Calculated properties

compound	system	functional	remark	result
the gas-phase reaction Mg(SiH3)2 → Mg(SiH3) + SiH3	-	ωB97M-V//PBE0-D3(BJ)	not checked against measurements	bond dissociation enthalpy at 298 K 249.0 kJ/mol; Δ_rG (298 K, 1 bar) 208 kJ/mol; Δ_rG (500 K, 1 bar) 179 kJ/mol; Δ_rG (700 K, 1 bar) 150 kJ/mol
gas-phase reaction AsMe → As + Me	-	ωB97M-V//PBE0-D3(BJ)	-	bond dissociation enthalpy at 298 K 237.2 kJ/mol; Δ_rG (298 K, 1 bar) 203 kJ/mol; Δ_rG (500 K, 1 bar) 180 kJ/mol; Δ_rG (700 K, 1 bar) 156 kJ/mol
gas-phase reaction BMeCl2 → BMeCl + Cl	-	CCSD(T)//PBE0-D3(BJ)	not checked against measurements	bond dissociation enthalpy at 298 K 501.8 kJ/mol
gas-phase reaction SiH2(C2H4) → SiH2 + C2H4	-	r2SCAN-D4//PBE0-D3(BJ)	not checked against measurements	bond dissociation enthalpy at 298 K 220.8 kJ/mol
gas-phase reaction GeH3F → GeH3 + F	-	ωB97M(2)//PBE0-D3(BJ)	-	bond dissociation enthalpy at 298 K 523.0 kJ/mol
the gas-phase reaction AlEt3(AsH3) → AlEt3 + AsH3	-	ωB97M(2)//PBE0-D3(BJ)	this method missed its lab check	bond dissociation enthalpy at 298 K 35.5 kJ/mol
gas-phase reaction W(CO)5(CNMe) → W(CO)5 + CNMe	CNMe: methyl isocyanide	PBE0-D3(BJ)	this method missed its lab check	bond dissociation enthalpy at 298 K 217.4 kJ/mol; entropy of reaction, ΔS_rxn (T = 298 K, P = 1 bar) 155 J/(mol K)
gas-phase reaction MnCp(CO)2(PF3) → MnCp(CO)(PF3) + CO	-	r2SCAN-D4//PBE0-D3(BJ)	this method missed its lab check; a ground state's spin is unsure	bond dissociation enthalpy at 298 K 251.0 kJ/mol
gas-phase reaction W(NtBu)2(OtBu)2 → W(NtBu)2(OtBu) + OtBu	-	ωB97M(2)//PBE0-D3(BJ)	not checked against measurements	bond dissociation enthalpy at 298 K 441.1 kJ/mol
gas-phase reaction Cr(CO)5(thf) → Cr(CO)5 + THF	thf: tetrahydrofuran	ωB97M-V//PBE0-D3(BJ)	this method missed its lab check	bond dissociation enthalpy at 298 K 96.3 kJ/mol; Δ_rG (298 K, 1 bar) 47 kJ/mol; Δ_rG (500 K, 1 bar) 11 kJ/mol; Δ_rG (700 K, 1 bar) -24 kJ/mol
gas-phase reaction MnCp(CO)2(PMe3) → MnCp(CO)2 + PMe3	-	ωB97M(2)//PBE0-D3(BJ)	this method missed its lab check; far from the other functionals; a ground state's spin is unsure	bond dissociation enthalpy at 298 K 326.5 kJ/mol
gas-phase reaction Hf(NHMe)4 → Hf(NHMe)3 + NHMe	-	ωB97M(2)//PBE0-D3(BJ)	not checked against measurements	bond dissociation enthalpy at 298 K 412.8 kJ/mol